Task: estimate the r2SCAN+rVV10 result for TlSnCl2F (Imm2).
Answer: net magnetic moment 0.00 μB/atom

Q: What does r2SCAN give for Fe6NiZnC (I-4m2)?
A: The net magnetic moment is 1.81 μB/atom.

Q: What does PBE give for LiHSe (Ama2)?
A: The net magnetic moment is 0.00 μB/atom.

Task: estimate the PBE result for LiTlI4 (C2).
Answer: net magnetic moment 0.00 μB/atom

Task: estimate the r2SCAN result for BaCu2Si2 (I4/mmm).
Answer: net magnetic moment 0.00 μB/atom

Task: estimate the PBE result for PbFCl-type CaHBr.
Answer: net magnetic moment 0.00 μB/atom

Q: What does r2SCAN+rVV10 give for Ta2WReS2 (P4mm)?
A: The net magnetic moment is 0.00 μB/atom.

Q: What does r2SCAN give for CaTa2O6 (Pmc21)?
A: The net magnetic moment is 0.00 μB/atom.

Q: What does r2SCAN give for Rb2PdH2 (I4/mmm)?
A: The net magnetic moment is 0.00 μB/atom.

Task: estimate the r2SCAN result for YRhSi (P-62m).
Answer: net magnetic moment 0.00 μB/atom

Q: What does r2SCAN+rVV10 give for NaAgPdF6 (P312)?
A: The net magnetic moment is 0.00 μB/atom.

Task: estimate the r2SCAN result for CoNi2 (Immm).
Answer: net magnetic moment 1.09 μB/atom